We ran PBE on Pb4ZnS2Te3 (space group Cm) (remark: doubtful) and found that its conduction-band effective mass is 0.34 mₑ.